formula & symmetry & system & functional & result \\
\hline
CsCl-type RuAl & - & +1.5% biaxial strain in the (110) plane, other dimensions held & r²SCAN & density of states within about 0.2 eV of the Fermi level 0.794 states/eV per atom; mean Fermi velocity 5.603 10⁵ m/s; energy relative to the unstrained cell 9.467 meV/atom; mean in-plane stress, positive in tension 7.271 GPa \\
W3Al2Si4 & C2, No. 5 & - & r²SCAN & density of states within about 0.2 eV of the Fermi level 0.380 states/eV per atom \\